Computed values

amorphous indium zinc oxide with an atomic In:Zn ratio of 1:1, In atom (with a share of the trapped electrons; neighbours O at 2.16, 2.17 and 2.17 Å; nearest metal In at 2.93 Å; 3.91 Å from the defect) at interstitial H (charge -1; as a hydroxyl; nearest metals Zn at 2.5 Å, Zn at 2.5 Å, Zn at 2.6 Å, In at 2.6 Å and In at 2.6 Å) by DFT (r2SCAN) (remark: such values missed their lab check, which had only other elements; a learned potential made the glass; metals trap two of the electrons, and in HSE06 such forms are almost never as stable as charge +1) → quadrupole coupling C_Q of ¹¹⁵In -343 MHz, field-gradient asymmetry η 0.21